First-principles data

* yttrium indium aluminum nitride (Y₄InAlN₆) (P3m1), neutral Y-site vacancy (V_{Y}) (site 1 of 4), 36-atom cell, from the pure elements: DFT-PBEsol defect formation energy 9.06 eV